DFT results

formula; space group; system; theory; remark; result; observed
wurtzite ZnSe; P6₃mc, #186; (112̄0) surface, d_slab = 8.1 Å; GGA-PBE; -; ionization potential 5.87 eV; ZnSe (F-43m): ionisation energy = 6.82 eV (vacuum-cleaved surface)
Pb₂GeSiO₈; Pmmm, #47; -; GGA-PBEsol; -; energy of formation -1.31 eV per atom; -
SnPtS4; P2/m; -; PBE+D3(BJ); -; bulk modulus 45 GPa; -
zinc blende SiGe; -; (110) surface, film thickness: 9.8 Å, termination: H; HSE06@PBE; -; electron affinity 3.18 eV; -
InGa₅P₆; Cm, #8; (010) surface, d_slab = 17.5 Å; MACE-MPA-0 (machine-learned potential); -; surface energy 0.68 J/m²; -
Al₄B₄P₅N₃; Imm2, #44; -; PBE+D3(BJ); -; mean distance from P to its nearest neighbour 2.071 Å; -
Ti₃GeO₈; Imm2, #44; -; MACE-MPA-0 (machine-learned potential); doubtful: the cell and its end members may not have kept one structure; energy of mixing from TiO2 and GeO2 in the I4/mmm structure 14.52 meV/atom; -
Al₂O₃; R3m, #160; Pb_Al defect (6-fold site), 1/14 substitution; GGA-PBEsol; -; "net spin moment of the cell 0.926 μB; largest spin moment on one atom 0.151 μB"; -